DFT results

r2SCAN+rVV10 on rev-vdW-DF2 geometries gives an ordered monolayer of the thiol C8H18S (R-SH → RS* + ½ H2, R = octyl) on bare WC(0001), ending in W (4.55 molecules per nm², 1 per cell) (remark: this kind of calculation missed its lab check; such changes were mostly too negative) a work function change upon coating of -2.55 eV.